At the DFT-HSE06 level, In₈CoSc₂ (space group P4/mmm) shows an elastic constant C33 of 123.4 GPa, an elastic constant C44 of 26.35 GPa, a Poisson's ratio (Hill average) of 0.305, a longitudinal speed of sound in a polycrystal of 3.937 km/s, a transverse speed of sound in a polycrystal of 2.084 km/s and an elastic Debye temperature of 249.2 K. At the DFT-PBEsol level, tungsten triselenide (space group P4/mbm) shows a volume of 35.3 Å³ per atom. According to DFT-PBEsol, D022 InPd₃ has a reflectance at 589 nm of 62.93 %, a refractive index at 589 nm of 2.424, an extinction coefficient at 589 nm of 3.800 and an extinction coefficient at 193 nm of 1.413. According to DFT-HSE06, Hg₄Cd₂Se₃S₃ (space group P1) (+2% biaxial strain in (010), no Poisson relaxation) has a calculated smallest direct gap of 0.532 eV, an energy relative to the unstrained cell of 8.147 meV/atom and a mean in-plane stress, positive in tension of 2.474 GPa. At the DFT-PBEsol level, Al₄CdAs₂P₂S (space group Pm) (-1.5% (001) biaxial strain) shows an energy relative to the unstrained cell of 5.071 meV/atom and a mean in-plane stress, positive in tension of -2.419 GPa. According to MACE-MPA-0 (machine-learned potential), FeSrSb₂O₆ (space group R3) has a lowest optical phonon at the zone centre (negative if imaginary) of 72.70 cm⁻¹. According to DFT-r2SCAN, TlKI₂ (space group R3̄m) has an electron effective mass of 0.43 electron masses. According to mBEEF, C34H20F4O2 (space group P-1) (at 3 GPa) (remark: doubtful) has an electron effective mass of 1.97 electron masses. At the SevenNet-0 (machine-learned potential) level, ZrBiLaPbO₆ (space group R3) shows an elastic constant C44 of 19.14 GPa, a Poisson's ratio (Hill average) of 0.336, a longitudinal speed of sound in a polycrystal of 3.562 km/s, a transverse speed of sound in a polycrystal of 1.772 km/s and an elastic Debye temperature of 232.4 K. According to TM, Rh₃Ta (space group P6₃/mmc) (remark: doubtful: it includes the strain energy of another functional's geometry) has a formation energy of -0.58 eV per atom. At the SevenNet-0 (machine-learned potential) level, MoAu8 (space group I4/mmm) shows a shear modulus (Hill average) of 11.52 GPa, a Young's modulus (Hill average) of 33.64 GPa, an elastic constant C11 of 147.6 GPa, an elastic constant C12 of 140.6 GPa, an elastic constant C13 of 135.9 GPa and an elastic constant C33 of 153.6 GPa. According to DFT-PBEsol, Ag₆Pt (space group I4/mmm) (constrained to the NiAg₆ lattice) has a mean distance to the nearest neighbour of 2.792 Å and a mean distance from the Pt site to its 12 nearest neighbours of 2.793 Å. At the DFT-r2SCAN level, GaMnZrC (space group P6̄m2) (remark: doubtful) shows a volume of 14.3 Å³ per atom. According to r2SCAN+D3(BJ), CCl₂F₃I (space group Cmce) has a volume of 21.0 Å³ per atom. According to DFT-r2SCAN, CdAuY₄ (space group P4/mmm) has a formation energy of -0.41 eV per atom. At the DFT-PBEsol level, Pt₁₀TiZrP₂ (space group I4/mmm) shows a calculated band gap of 0.00 eV. According to DFT-r2SCAN, FeTiSi₂ (space group Fm3̄m) has a formation energy of -0.09 eV per atom. At the DFT-r2SCAN level, Cr3FeAl4 (space group P4/mmm) (remark: not the ground state) shows a volume of 13.5 Å³ per atom. At the PBEsol+DMFT level, Ga₂Co₂₁B₆ (space group Fm3̄m) (under 8 GPa) shows a largest lasting moment of a d shell in the paramagnet of 0.545 μB, a largest instantaneous moment of a d shell of 1.589 μB and a mass enhancement of the quasiparticles of 1.706. At the PET-OMat-S (machine-learned potential) level, PbMgSe₂ (space group C2/m) shows a volume of 25.5 Å³ per atom. At the DFT-PBEsol level, Rh₃Mn₂Sb (space group P3̄m1) (-1.5% (0001) biaxial strain) shows a lattice constant a of 4.276 Å, a lattice constant c of 5.429 Å, a density of 10.44 g/cm³, a mean distance to the nearest neighbour of 2.620 Å, a shortest distance from Mn to its first shell of neighbours of 2.612 Å and a longest distance from Mn to its first shell of neighbours of 3.092 Å. According to DFT-HSE06, In4Ga3P6Sb (space group R3m) has a calculated smallest direct gap of 0.388 eV. At the HSEsol level, Y₃MgLi₂S₆ (space group C2/m) (+0.75% shear deformation between [001] and [010]) shows a density of states within about 0.4 eV of the Fermi level of 0.205 states/eV per atom. According to PET-OMat-S (machine-learned potential), SrGa2As2 (space group P63/mmc) (on the lattice of SrGa2P2) has a shear modulus (Hill average) of 41.51 GPa, a Young's modulus (Hill average) of 105.2 GPa, an elastic constant C11 of 131.6 GPa, an elastic constant C12 of 49.75 GPa, an elastic constant C13 of 48.09 GPa and an elastic constant C33 of 125.2 GPa. At the HSE06+D3 level, Bi₅SbS₄Te₅ (space group P3m1) (+2% (0001) biaxial strain) shows a volume of 31.0 Å³ per atom. According to DFT-HSE06, PdPtCaGe₂ (space group I4̄m2) has a lowest optical phonon at the zone centre (negative if imaginary) of 57.78 cm⁻¹. At the MACE-MPA-0 (machine-learned potential) level, Mn2CuNiSe4 (space group P-42m) shows a formation energy of -0.34 eV per atom. At the MACE-MPA-0 (machine-learned potential) level, Au₃KRb₂Sb₂ (space group R3̄m) shows a formation energy of -0.46 eV per atom. According to r2SCAN-L, BiTi₂Sc₂Sb (space group I4mm) has a formation energy of -0.56 eV per atom. According to DFT-HSE06, GaAl3BP5 (space group R3m) (-0.5% biaxial strain in the (10-10) plane) has a calculated band gap of 1.83 eV. At the PET-OMAD-S+D3(BJ) (machine-learned potential) level, P2S3 (space group Pnma) shows a lowest optical phonon at the zone centre (negative if imaginary) of -41.35 cm⁻¹. According to DFT-HSE06, SiO2 (space group Cc) (+0.75% biaxial strain in the (001) plane) has an electron effective mass of 0.57 electron masses. Measurements on SiO2 (amorphous) find an electron mass of 0.5 m_e (film, tunnelling effective mass, thermally grown thin oxide, Fowler-Nordheim tunnelling).